DFT results

With diffusion Monte Carlo on cohesion (with LDA's fixed nodes, against r²SCAN+rVV10), we obtain for NaAsTe2 (C2) a diffusion Monte Carlo correction to the cohesive energy of -0.13 eV atom⁻¹.
Calculations on KHS3 (P21) with diffusion Monte Carlo on cohesion (with LDA's fixed nodes, against r²SCAN+rVV10) yield a diffusion Monte Carlo correction to the cohesive energy of -0.12 eV atom⁻¹.
Calculations on Sr4SbAsO (I4mm) with diffusion Monte Carlo on cohesion (with LDA's fixed nodes, against r²SCAN+rVV10) yield a diffusion Monte Carlo correction to the cohesive energy of -0.32 eV atom⁻¹.
Calculations on aluminum tetraoxycarbide (Cmc21) with diffusion Monte Carlo on cohesion (with LDA's fixed nodes, against r²SCAN) yield a diffusion Monte Carlo correction to the cohesive energy of -0.05 eV atom⁻¹.
With diffusion Monte Carlo on cohesion (with LDA's fixed nodes, against r²SCAN+rVV10), we obtain for PCl2F (Pnma) a diffusion Monte Carlo correction to the cohesive energy of -0.12 eV atom⁻¹.
With diffusion Monte Carlo on cohesion (with LDA's fixed nodes, against r²SCAN+rVV10), we obtain for CaSbO2I (P21/m) a diffusion Monte Carlo correction to the cohesive energy of -0.14 eV atom⁻¹.
With diffusion Monte Carlo on cohesion (with LDA's fixed nodes, against r²SCAN), we obtain for Sr6P3N (R-3) a diffusion Monte Carlo correction to the cohesive energy of -0.12 eV atom⁻¹.
Calculations on ordered BeTe0.5Se0.5 (R3m) with diffusion Monte Carlo on cohesion (with LDA's fixed nodes, against r²SCAN) yield a diffusion Monte Carlo correction to the cohesive energy of -0.12 eV atom⁻¹.
With diffusion Monte Carlo on cohesion (with LDA's fixed nodes, against r²SCAN), we obtain for lithium oxide (Fm-3m) a diffusion Monte Carlo correction to the cohesive energy of 0.05 eV atom⁻¹.
Calculations on Sr3TeO4Br2 (Amm2) with diffusion Monte Carlo on cohesion (with LDA's fixed nodes, against r²SCAN) yield a diffusion Monte Carlo correction to the cohesive energy of -0.08 eV atom⁻¹.
Calculations on Al5P3Se3 (Pmm2) with diffusion Monte Carlo on cohesion (with LDA's fixed nodes, against r²SCAN+rVV10) yield a diffusion Monte Carlo correction to the cohesive energy of -0.14 eV atom⁻¹.
Calculations on SrSiN2 (P21/c) with diffusion Monte Carlo on cohesion (with LDA's fixed nodes, against r²SCAN) yield a diffusion Monte Carlo correction to the cohesive energy of 0.00 eV atom⁻¹.